the reaction AlF2* → AlF* + F* on Al/Ir-terminated IrAl(110) / harmonic transition-state theory on r2SCAN+rVV10//rev-vdW-DF2 (remark: the same calculation in rev-vdW-DF2 missed its lab check on barriers) / log10 of the forward rate constant in s⁻¹ (200 °C): 1.1 / log10 of the forward rate constant in s⁻¹ (300 °C): 3.2 / log10 of the forward rate constant in s⁻¹ (400 °C): 4.7 / log10 of the backward rate constant in s⁻¹ (300 °C, per site at unit coverages): 10.7
splitting of surface-bound CH3OH into surface-bound CH2OH and one H adatom on Mo(110) with C6H5C2H5 preadsorbed at an areal density of 1.7 nm⁻², 1.75 nm² cell, PhEt: ethylbenzene / harmonic transition-state theory on rev-vdW-DF2 (remark: this method missed its lab check on clean surfaces' barriers; the search may have missed a lower arrangement of the layer) / log10 of the forward rate constant in s⁻¹ (200 °C): 6.9 / log10 of the forward rate constant in s⁻¹ (300 °C): 7.8 / log10 of the forward rate constant in s⁻¹ (400 °C): 8.4 / log10 of the backward rate constant in s⁻¹ (300 °C, per site at unit coverages): 1.9
the reaction SiHCl3* → SiHCl2* + Cl* on Si-terminated hexagonal MoSi2(10-11) / harmonic transition-state theory on r2SCAN+rVV10//rev-vdW-DF2 (remark: the same calculation in rev-vdW-DF2 missed its lab check on barriers; the saddle is mainly another motion than the bond's breaking; further bonds break past the saddle) / log10 of the forward rate constant in s⁻¹ (200 °C): 8.4 / log10 of the forward rate constant in s⁻¹ (300 °C): 9.0 / log10 of the forward rate constant in s⁻¹ (400 °C): 9.5 / log10 of the backward rate constant in s⁻¹ (300 °C, per site at unit coverages): 2.1 / log10 of the reaction probability per collision from the gas (300 °C): -3.6
reaction Zn(C2H5)(acac)* → Zn(acac)* + C2H5* on Ru(0001), acac: acetylacetonate / harmonic transition-state theory on RPBE//rev-vdW-DF2 / log10 of the forward rate constant in s⁻¹ (200 °C): 9.2 / log10 of the forward rate constant in s⁻¹ (300 °C): 9.9 / log10 of the forward rate constant in s⁻¹ (400 °C): 10.4 / log10 of the backward rate constant in s⁻¹ (300 °C, per site at unit coverages): 10.8 / log10 of the reaction probability per collision from the gas (300 °C): -10.1
reaction RhCp(CO)2* → RhCp(CO)* + CO* on Rh(111) precovered with 1.3 (Cp) per nm², cell cross-section 1.57 nm^2 / harmonic transition-state theory on rev-vdW-DF2 (remark: this method missed its lab check on clean surfaces' barriers; it may split as it lands; may be too fast, as any rise to the separated fragments isn't counted) / log10 of the forward rate constant in s⁻¹ (200 °C): 11.7 / log10 of the forward rate constant in s⁻¹ (300 °C): 11.9 / log10 of the forward rate constant in s⁻¹ (400 °C): 12.0
the reaction CH3C(CH3)NCHCH* → CH3CCH3* + CHCHN* on Si-terminated NiSi2(111) / harmonic transition-state theory on RPBE//rev-vdW-DF2 / log10 of the forward rate constant in s⁻¹ (200 °C): 8.9 / log10 of the forward rate constant in s⁻¹ (300 °C): 9.8 / log10 of the forward rate constant in s⁻¹ (400 °C): 10.5 / log10 of the backward rate constant in s⁻¹ (300 °C, per site at unit coverages): 10.1
the reaction SiF2I* → SiFI* + F* on Si-terminated C49-TiSi2(021) (axes a < c < b) / harmonic transition-state theory on optB88-vdW//rev-vdW-DF2 (remark: the same calculation in rev-vdW-DF2 missed its lab check on barriers; a pose with a barely broken bond is lower) / log10 of the forward rate constant in s⁻¹ (200 °C): 5.2 / log10 of the forward rate constant in s⁻¹ (300 °C): 6.5 / log10 of the forward rate constant in s⁻¹ (400 °C): 7.4
I-elimination step cyclo[C(CH2CH3)(SiI)CHCHCHCH]* → cyclo[C(CH2CH3)(Si)CHCHCHCH]* + I* on a NiSi(111) slab with Ni/Si termination / harmonic transition-state theory on r2SCAN+rVV10//rev-vdW-DF2 (remark: the same calculation in rev-vdW-DF2 missed its lab check on barriers; the saddle has no imaginary mode on a rigid slab; the surface itself rearranges; the barrier may be too low, as DFT didn't follow the whole path) / log10 of the forward rate constant in s⁻¹ (200 °C): 10.1 / log10 of the forward rate constant in s⁻¹ (300 °C): 10.7 / log10 of the forward rate constant in s⁻¹ (400 °C): 11.1 / log10 of the backward rate constant in s⁻¹ (300 °C, per site at unit coverages): 3.9
the reaction SiOC(CH3)(CHC(CH3)(O))* → acac* + Si* on Ir(111), acac: acetylacetonate / harmonic transition-state theory on r2SCAN+rVV10//rev-vdW-DF2 (remark: the same calculation in rev-vdW-DF2 missed its lab check on barriers) / log10 of the forward rate constant in s⁻¹ (200 °C): 4.6 / log10 of the forward rate constant in s⁻¹ (300 °C): 6.0 / log10 of the forward rate constant in s⁻¹ (400 °C): 7.1 / log10 of the backward rate constant in s⁻¹ (300 °C, per site at unit coverages): 8.7
reaction Pt(MeCp)* + H* → Pt* + MeCpH* on Pt(111), MeCpH: 1-methylcyclopentadiene / harmonic transition-state theory on optB88-vdW//rev-vdW-DF2 (remark: the same calculation in rev-vdW-DF2 missed its lab check on barriers) / log10 of the forward rate constant in s⁻¹ (200 °C, per site at unit coverages): -2.3 / log10 of the forward rate constant in s⁻¹ (300 °C, per site at unit coverages): 0.0 / log10 of the forward rate constant in s⁻¹ (400 °C, per site at unit coverages): 1.6 / log10 of the backward rate constant in s⁻¹ (300 °C, per site at unit coverages): 5.4
decomposition of adsorbed CH2C(CH)O to adsorbed CHCO and adsorbed CH2 on the Cu(111) surface / harmonic transition-state theory on optB88-vdW//rev-vdW-DF2 (remark: the same calculation in rev-vdW-DF2 missed its lab check on barriers) / log10 of the forward rate constant in s⁻¹ (200 °C): 4.3 / log10 of the forward rate constant in s⁻¹ (300 °C): 6.0 / log10 of the forward rate constant in s⁻¹ (400 °C): 7.3 / log10 of the backward rate constant in s⁻¹ (300 °C, per site at unit coverages): 7.4
the reaction Ti(CH3CH(CH2)CH3)(CH3)Cl2* → Ti(CH3)Cl2* + CH3CH(CH2)CH3* on Al-terminated γ-TiAl(110) / harmonic transition-state theory on optB88-vdW//rev-vdW-DF2 (remark: the same calculation in rev-vdW-DF2 missed its lab check on barriers; the saddle has no imaginary mode on a rigid slab) / log10 of the forward rate constant in s⁻¹ (200 °C): 7.1 / log10 of the forward rate constant in s⁻¹ (300 °C): 8.2 / log10 of the forward rate constant in s⁻¹ (400 °C): 9.0 / log10 of the backward rate constant in s⁻¹ (300 °C, per site at unit coverages): 9.1
the reaction SiCl2I2* → SiCl2I* + I* on Si-terminated NbSi2(10-12) / harmonic transition-state theory on rev-vdW-DF2 (remark: this method missed its lab check on barriers; the saddle is mainly another motion than the bond's breaking) / log10 of the forward rate constant in s⁻¹ (200 °C): 10.7 / log10 of the forward rate constant in s⁻¹ (300 °C): 11.0 / log10 of the forward rate constant in s⁻¹ (400 °C): 11.2 / log10 of the backward rate constant in s⁻¹ (300 °C, per site at unit coverages): -3.8 / log10 of the reaction probability per collision from the gas (300 °C): -0.7
IrH(PF3)3(ads) → Ir(PF3)3(ads) + H(ads) on Si-terminated IrSi(011) (axes b < a < c) / harmonic transition-state theory on RPBE//rev-vdW-DF2 / log10 of the forward rate constant in s⁻¹ (200 °C): 12.9 / log10 of the forward rate constant in s⁻¹ (300 °C): 12.9 / log10 of the forward rate constant in s⁻¹ (400 °C): 13.0 / log10 of the backward rate constant in s⁻¹ (300 °C, per site at unit coverages): 9.9
the reaction CH2CHCC* → CHCHCC* + H* on Mo/N-terminated β-Mo2N(001) / harmonic transition-state theory on RPBE//rev-vdW-DF2 (remark: the program warned about an electronic state) / log10 of the forward rate constant in s⁻¹ (200 °C): 7.0 / log10 of the forward rate constant in s⁻¹ (300 °C): 8.1 / log10 of the forward rate constant in s⁻¹ (400 °C): 8.8
reaction TiCpN* → TiN* + (Cp)* on N/Ti-terminated TiN(100) / harmonic transition-state theory on optB88-vdW//rev-vdW-DF2 (remark: the same calculation in rev-vdW-DF2 missed its lab check on barriers) / log10 of the forward rate constant in s⁻¹ (200 °C): -3.0 / log10 of the forward rate constant in s⁻¹ (300 °C): -0.2 / log10 of the forward rate constant in s⁻¹ (400 °C): 1.8 / log10 of the backward rate constant in s⁻¹ (300 °C, per site at unit coverages): 11.5
CHCHCHCCH* dissociation into CHCHCHC* and CH* on the Co/Si-terminated CoSi(100) surface / harmonic transition-state theory on r2SCAN+rVV10//rev-vdW-DF2 (remark: the same calculation in rev-vdW-DF2 missed its lab check on barriers; the slab's lower magnetic state isn't used) / log10 of the forward rate constant in s⁻¹ (200 °C): -0.6 / log10 of the forward rate constant in s⁻¹ (300 °C): 1.9 / log10 of the forward rate constant in s⁻¹ (400 °C): 3.7 / log10 of the backward rate constant in s⁻¹ (300 °C, per site at unit coverages): -0.9
the reaction Al(EtCp)Cl* → AlCl* + (EtCp)* on Al/Ni-terminated NiAl(110) / harmonic transition-state theory on RPBE//rev-vdW-DF2 (remark: the saddle has no imaginary mode on a rigid slab) / log10 of the forward rate constant in s⁻¹ (200 °C): 5.1 / log10 of the forward rate constant in s⁻¹ (300 °C): 6.4 / log10 of the forward rate constant in s⁻¹ (400 °C): 7.2 / log10 of the backward rate constant in s⁻¹ (300 °C, per site at unit coverages): 11.1
reaction MoH2(Cp)* → MoH(Cp)* + H* on Si-terminated Mo3Si(110) / harmonic transition-state theory on rev-vdW-DF2 (remark: this method missed its lab check on barriers) / log10 of the forward rate constant in s⁻¹ (200 °C): 11.7 / log10 of the forward rate constant in s⁻¹ (300 °C): 11.9 / log10 of the forward rate constant in s⁻¹ (400 °C): 12.1 / log10 of the backward rate constant in s⁻¹ (300 °C, per site at unit coverages): 11.7